DFT results

At the PET-MAD-S 1.6 (machine-learned potential) level, Nb5Sb (Cmmm, orthorhombic) (remark: without LO-TO splitting) shows a highest Γ-point phonon frequency of 228 cm-1.